Calculated properties

the aqueous conversion of [Bi(C5H7O2)(OH)(H2O)2]⁺ (square pyramidal, singlet, ligand bound by 2 carbonyl O) to [Bi(C5H7O2)(OH)(H2O)4]⁺ (pentagonal bipyramidal, singlet, ligand bound by 2 carbonyl O) (balanced by liquid water; ligand, in any protonation state: acetylacetonate) was studied in ωB97M-V/SMD//B3LYP-D4 with 12 explicit outer waters and a learned potential's vibrations (remark: not checked against measurements; unsure by about 10 kJ/mol), where its standard Gibbs energy change at 25 °C equals 8.0 kJ/mol.
the aqueous conversion of [Hg(CH2N5)2(H2O)3] (square pyramidal, singlet, ligand bound by 2 ring N) to [Hg(CH2N5)2(H2O)2] (seesaw, singlet, ligand bound by 2 ring N) (balanced by liquid water; ligand, in any protonation state: 5-aminotetrazolate) was studied in ωB97M-V/SMD//B3LYP-D4 with 12 explicit outer waters and a learned potential's vibrations (remark: not checked against measurements; unsure by about 10 kJ/mol), where its standard Gibbs energy change at 25 °C equals 1.0 kJ/mol.
Within r²SCAN-D4/SMD//B3LYP-D4 with no outer waters, the aqueous conversion of [Co(NH2OH)3(H2O)3]²⁺ (octahedral, quartet, ligand bound by 1 O on N and 2 amine N, protonated at O on N ×2 and amine N) to [Co(NH2OH)3(H2O)3]²⁺ (octahedral, quartet, ligand bound by 2 O on N and 1 amine N, protonated at O on N and amine N ×2) (ligand, in any protonation state: hydroxylamine) (remark: not checked against measurements) is found to have a standard Gibbs energy change at 25 °C of 1.4 kJ/mol.
the aqueous conversion of [Sc(HSO4)(H2O)6]²⁺ (capped trigonal prismatic, singlet, ligand bound by 1 sulfuryl O, protonated at sulfuryl O) to [Sc(HSO4)(H2O)7]²⁺ (dodecahedral, singlet, ligand bound by 1 sulfuryl O, protonated at sulfuryl O) (balanced by liquid water; ligand, in any protonation state: sulfate) was studied in ωB97M-V/SMD//B3LYP-D4 with 12 explicit outer waters and a learned potential's vibrations (remark: not checked against measurements; unsure by about 10 kJ/mol), where its standard Gibbs energy change at 25 °C equals 8.0 kJ/mol.